| Compound | System | Functional | Remark | Result |
|---|---|---|---|---|
| sublimation of solid W4Cl16S4 to gaseous W4Cl16S4 | molecular crystal, space group P21/c, Z = 2 in the primitive cell | r2SCAN+rVV10//rev-vdW-DF2 | the same calculation in rev-vdW-DF2 missed its lab check on differences between like compounds | static sublimation energy without vibrational contributions 254.6 kJ mol⁻¹; enthalpy change on sublimation at 298 K 249.2 kJ mol⁻¹ |
| EtSH adsorbed on β-Si3N4(0001) with 6.0 NH2 and 6.0 NH per nm² | coverage 0.67 per nm², intact | r2SCAN+rVV10 | - | shortest non-bonded adsorbate S to surface H distance 2.86 Å |
| bare Mo(110) | Cl atom (in Cl2Ti; bonded to Ti, and to Mo of the surface; one of 2 alike) of reacted TiCl4 (split into Cl2Ti (on Mo) and 2 × Cl (on Mo)), coverage 0.89 per nm² | r2SCAN ΔSCF on r2SCAN+rVV10 geometries | not checked against measurements; other products may be lower | ΔBE(Cl 2p3/2) vs. Cl bonded to Ti in TiCl4(g) (adsorbate-free surface work function Φ added) -2.40 eV; Cl 2p3/2 binding-energy shift excluding final-state relaxation, relative to Cl bound to Ti in gaseous TiCl4 and aligned to the vacuum level by adding the adsorbate-free work function -0.05 eV; electronic relaxation part of the work-function-corrected chlorine 2p3/2 XPS shift vs. Cl attached to Ti in TiCl4 vapour (Φ of the adsorbate-free surface added) -2.35 eV |
| amorphous In-Ga-O with In:Ga = 1:1 | O atom (bonded to 1 In and 2 Ga; 3.87 Å from the defect) at an O vacancy holding one H (charge +1; as H on metal; the missing O was bonded to 3 In; nearest metals In at 2.0 Å, In at 2.1 Å, In at 2.5 Å, Ga at 3.2 Å and In at 3.5 Å) | LAK on r2SCAN geometries | such values missed their lab check; a learned potential made the glass | ¹⁷O quadrupole coupling C_Q (eQV_zz/h) 3.64 MHz |
| the gas-phase dissociation SnMe3⁻ → SnMe2⁻ + CH3 | - | ωB97M-V//ωB97X-D3(BJ) | not checked against measurements | E_diss at 0 K 2.51 eV |
| CHCHCH(a) → C2H2(a) + CH(a) at the Si-terminated TaSi2(10-12) surface | - | harmonic transition-state theory on RPBE//rev-vdW-DF2 | the surface itself rearranges | base-10 logarithm of the forward reaction rate constant in s⁻¹ at 200 °C 2.1; base-10 logarithm of the forward reaction rate constant in s⁻¹ at 300 °C 4.0; base-10 logarithm of the forward reaction rate constant in s⁻¹ at 400 °C 5.4; log₁₀(k_−1/s⁻¹), reverse step, per site with θ = 1 for each reacting adsorbate, T = 300 °C 6.3 |
| F-43m SiGe host with gallium incorporated at 0.926% of the germanium lattice positions (2.2×10²⁰ cm⁻³) | non-SOC calculation, ordered alloy host at its undoped r2SCAN lattice constants, periodic neutral impurity array | LAK on r2SCAN geometries | not checked against measurements | M_rms·V_cell for dopant scattering of holes (q = 0.38 Å⁻¹, states 0.14 eV from E_v) 95 eV Å³ |
| tetragonal (P42/nmc) HfO2 with Al on 12.5% of the cation sites and Ta on 12.5% of the cation sites | stress-free, one quasi-random Hf24Al4Ta4O64 cell | DFT-HSE06 | not checked against measurements; the tetragonal cell is distorted, and is tetragonal only on average | calculated electronic band gap (counting any defect levels) 5.29 eV |